DFT results

Formula, Symmetry, Functional, Bulk modulus K [GPa]
Mg2MnTe3, Cc, r2SCAN+rVV10, 40
SmRh3B, Pm-3m, r²SCAN, 190
C4H4O4Pb, P2_1/c, r2SCAN+rVV10, 24
Al5Co6Hf, Cmmm, r²SCAN, 172
Br3CsLi2, Immm, r2SCAN+rVV10, 21
O6Ta2Zn, C2/m, r²SCAN, 130
GaNi3, P6_3/mmc, r²SCAN, 201
Ge3La6S2Se, C2/m, r2SCAN+rVV10, 65
Ba2IrZn2, C2/m, r²SCAN, 28
As4La2O9, P-1, r²SCAN, 31
LaNiPdZn, R3m, r²SCAN, 86
Sr14Sn3P12, R3, r2SCAN+rVV10, 46
Co4Ge3La2Sb, P4mm, r²SCAN, 101
Ni3P4Sc2, P-4m2, r²SCAN, 153
InPt4Sm, F-43m, r²SCAN, 174
WMo3B4, Imm2, r²SCAN, 334
As2InLaO8, I-4, r²SCAN, 145
Ge4TaZr5, P4/m, r²SCAN, 142
Ba2N2Si, Cmce, r²SCAN, 53
CaIr2AlSi, P4/nmm, r²SCAN, 155
CoF6LiNi, P4_2nm, r2SCAN+U, 91
Cu2IrNi5, Immm, r²SCAN, 216
Mg2MnO3, P-3m1, r2SCAN+U, 164
BNa3O3, P2_1/c, r²SCAN, 57